Calculated properties

triclinic PdSe2I6 in P-1, triclinic, under 4 GPa pressure by rVV10 → lowest zone-centre optic mode frequency (negative when imaginary) 36.83 cm⁻¹